## monoclinic HfO2 in P21/c, Ta_Hf–Sr_Hf, charge 0, spin 1/2, about C1 symmetry, nucleus: Hf with 7 O at 1.97 to 2.41 Å, 2.09 Å from the atom with the most spin
HSE06 results
remark: the isotropic part lacks core polarization
isotropic hyperfine coupling constant of ¹⁷⁷Hf: -24.0 MHz
dipolar ¹⁷⁷Hf hyperfine coupling constant T (A∥ = a_iso + 2T): -1.00 MHz

## HfSiO4 in I41/amd, Al on Si's site next to Y on Hf's site, charge -1, spin 1/2, about Cs symmetry, nucleus: Hf with 8 O at 2.02 to 2.30 Å, 4.47 Å from the atom with the most spin
HSE06 results
remark: the isotropic part lacks core polarization
isotropic hyperfine coupling constant of ¹⁷⁷Hf: -1.47 MHz
dipolar ¹⁷⁷Hf hyperfine coupling constant T (A∥ = a_iso + 2T): -0.05 MHz